formula & system & theory & remark & thermodynamic threshold energy at 0 K [eV] \\
\hline
gas-phase ion-pair formation e⁻ + GeCl2(NMe3) → GeCl2⁻ + NMe3⁺ + e⁻ & - & r2SCAN-D4//ωB97X-D3(BJ) & not checked against measurements & 7.11 \\
electron-induced fragmentation of gas-phase PbO into O⁺, a neutral lead atom and 2 outgoing electrons & - & B2GP-PLYP-D3(BJ)//ωB97X-D3(BJ) & not checked against measurements; an atom's spin-orbit lowering may be too small & 17.89 \\
gas-phase dissociative electron attachment e⁻ + In(OMe) → In + OCH3⁻ & - & CCSD(T)//ωB97X-D3(BJ) & not checked against measurements & 1.93 \\
gas-phase dissociative attachment (e + Ta(SH) → SH + Ta⁻) & - & PBE0-D3(BJ)//ωB97X-D3(BJ) & not checked against measurements; a ground state's spin is unsure; an atom's spin-orbit lowering may be too small & 3.27 \\
the gas-phase dissociative ionization e⁻ + TiCl(OMe) → Ti(OMe)⁺ + Cl + 2 e⁻ & - & r2SCAN-D4//ωB97X-D3(BJ) & not checked against measurements & 11.34 \\
the gas-phase dissociative ionization e⁻ + LaH2(NH2) → LaH(NH2)⁺ + H + 2 e⁻ & - & PBE0-D3(BJ)//ωB97X-D3(BJ) & not checked against measurements & 8.01 \\
dissociative electron attachment to gas-phase SF producing S⁻ and F & - & B2GP-PLYP-D3(BJ)//ωB97X-D3(BJ) & not checked against measurements & 1.53 \\
gas-phase ion-pair formation e⁻ + GeH3Me → GeH3⁺ + CH3⁻ + e⁻ & - & PBE0-D3(BJ)//ωB97X-D3(BJ) & not checked against measurements & 11.33 \\
gas-phase dissociative electron attachment e⁻ + Ir(dmae) → Ir + dmae⁻ & dmae: 2-dimethylaminoethoxo & B2GP-PLYP-D3(BJ)//ωB97X-D3(BJ) & not checked against measurements & 1.83 \\
the gas-phase ion-pair formation e⁻ + MoOCl(OtBu) → MoCl(OtBu)⁺ + O⁻ + e⁻ & - & PBE0-D3(BJ)//ωB97X-D3(BJ) & not checked against measurements & 12.26 \\
gas-phase DI channel e⁻ + BCl(NH2) → 2e⁻ + B(NH2)⁺ + Cl & - & CCSD(T)//ωB97X-D3(BJ) & not checked against measurements & 12.67 \\
dissociative electron ionisation of an isolated Pt(C2H4)(CO)2 molecule into Pt(CO)2⁺, neutral C2H4 and 2 outgoing electrons & - & B2GP-PLYP-D3(BJ)//ωB97X-D3(BJ) & not checked against measurements & 10.32 \\